Calculated properties

1. isolated Ru adatom on single-layer MoSe$_{2}$: r2SCAN+rVV10 distance to the nearest Se atom (at the easiest hop's saddle) 2.36 Å, height above the clean surface's outermost atom (at the easiest hop's saddle) 1.61 Å, Bader charge (at the easiest hop's saddle) 0.28 e, magnitude of its Hirshfeld spin moment (at the easiest hop's saddle) 1.73 μB
2. a single Ir adatom on monolayer WSe2: r2SCAN+rVV10 distance to the nearest Se atom (at its lowest site) 2.34 Å, height above the clean surface's outermost atom (at its lowest site) 1.13 Å, Bader charge (at its lowest site) -0.11 e, magnitude of its Hirshfeld spin moment (at its lowest site) 0.62 μB